elementary step CHNH* + * → CNH* + H* on TaSi₂(101̄2) with Si termination / r2SCAN+rVV10//rev-vdW-DF2 (remark: the same calculation in rev-vdW-DF2 missed its lab check; the surface itself rearranges) / activation barrier from the adsorbed reactant 1.25 eV